First-principles data

Rb4Cl3F (Pm-3m); PBEsol+D3 (remark: doubtful: the cell and its end members may not have kept one structure); formation energy referenced to the Fm-3m phases of RbCl and RbF 70.84 meV atom⁻¹